First-principles data

- amorphous silicon barium oxide (Ba/(Si+Ba) = 0.11): r2SCAN+rVV10 (remark: a learned potential made the glass; this method failed its lab check; its conductivities tend to be low) κAF at 600 K 0.982 W m-1 K-1
- a-Ge–Te–Se–S (14 at.% Ge, 16 at.% Te, 23 at.% Se and 47 at.% S): r2SCAN+rVV10 (remark: a learned potential made the glass; its conductivities tend to be high) κ_min (Cahill-Pohl, 300 K) 0.28 W m-1 K-1, high-temperature limit of the Cahill-Pohl minimum thermal conductivity 0.29 W m-1 K-1, longitudinal acoustic (LA) sound velocity vLA 2.35 km/s, vT 1.28 km/s
- amorphous Si13Se87: r2SCAN+rVV10 (remark: a learned potential made the glass) density (d) 3.901 g/cc, modulus of elasticity 11.890 GPa, mean coordination number ⟨r⟩ 2.260, mean nearest-neighbour bond distance 2.326 Å, formation energy E_f -0.106 eV per atom
- a-AlNO (atomic ratio Al:N:O = 42.9:14.3:42.9), F_N center, mean over sites: HSE (remark: this method failed its lab check in oxides; a learned potential made the glass; the carrier often lies away from the defect) (0/-) CTL above the VBM 4.50 eV, (0/-) CTL below the CBM 0.07 eV
- amorphous Zr43Ti38Nb19 oxide: r2SCAN+rVV10 (remark: a learned potential made the glass) mass per unit volume 4.76 g/cc
- a-Sb–Te–Se (17 at.% Sb, 47 at.% Te and 36 at.% Se): r2SCAN+rVV10 (remark: a learned potential made the glass; this method failed its lab check; its conductivities tend to be low) κAF at 100 K 0.142 W m-1 K-1, κAF at 150 K 0.148 W m-1 K-1, κAF at 200 K 0.150 W m-1 K-1, κAF at 250 K 0.151 W m-1 K-1, κAF at 400 K 0.152 W m-1 K-1, κAF at 500 K 0.152 W m-1 K-1
- a-B-Zr-Al-Si-O-N (cation ratio B:Zr:Al:Si = 66:16:13:5, N/(N+O) = 0.38): r2SCAN+rVV10 (remark: a learned potential made the glass) density (d) 2.896 g/cc, modulus of elasticity 91.204 GPa, average cation coordination number 3.655, mean nearest-neighbour bond distance 1.682 Å, formation energy E_f -2.119 eV per atom
- a-AlPOx (Al:P = 75:25): r2SCAN+rVV10 (remark: a learned potential made the glass; this method failed its lab check; its conductivities tend to be low) Allen-Feldman thermal conductivity at room temperature 1.11 W m-1 K-1, thermal diffusivity coefficient at room temperature 0.502 mm²/s
- a-AlHfOx (Al:Hf = 64:36): r2SCAN+rVV10 (remark: a learned potential made the glass) average Z*(Al) 2.89 e, average Z*(Hf) 4.67 e, average Z*(O) -2.10 e
- a-ZnSnO (atomic ratio Zn:Sn:O = 20:20:60), H_O center, mean over sites: HSE (remark: this method missed its lab check; a learned potential made the glass; only 1 of 6 sites gave a value) vertical (Franck–Condon) 0 → -1 transition level above the VBM 3.06 eV, vertical charge transition level below the CBM, charge 0 to -1 -0.62 eV
- amorphous La2O3, La vacancy, mean over sites: HSE (remark: this method failed its lab check; a learned potential made the glass) (-/2-) CTL above the VBM 2.31 eV, (-/2-) CTL below the CBM 2.50 eV, (2-/3-) CTL above the VBM 1.00 eV, (2-/3-) CTL below the CBM 3.80 eV, (-/3-) CTL above the VBM 1.66 eV, (-/3-) CTL below the CBM 3.15 eV
- amorphous Zr58Hf42 oxynitride with 20% N: r2SCAN+rVV10 (remark: a learned potential made the glass; this method failed its lab check; its conductivities tend to be low) κAF at 600 K 1.06 W m-1 K-1